Computed values

At the DFT-r2SCAN level, Li3NbO4 in I-43m shows a mean on site force constant (Li) of 55 N/m, a mean on site force constant (Nb) of 582 N/m and a mean on site force constant (O) of 212 N/m.

According to DFT-r2SCAN, MoRh$_{2}$Ba$_{3}$O$_{9}$ in P6$_{3}$/mmc has a mean on site force constant (Ba) of 91 N/m, a mean on site force constant (Rh) of 483 N/m, a mean on site force constant (Mo) of 557 N/m and a mean on site force constant (O) of 195 N/m.

At the DFT-r2SCAN level, chantalite (CaAl$_{2}$SiO$_{8}$H$_{4}$) shows a mean on site force constant (Ca) of 139 N/m, a mean on site force constant (Al) of 349 N/m, a mean on site force constant (H) of 287 N/m, a mean on site force constant (Si) of 730 N/m and a mean on site force constant (O) of 384 N/m.

At the DFT-r2SCAN level, ZnMgO$_{2}$ in Pmc2$_{1}$ shows a mean on site force constant (Mg) of 217 N/m, a mean on site force constant (Zn) of 178 N/m and a mean on site force constant (O) of 209 N/m.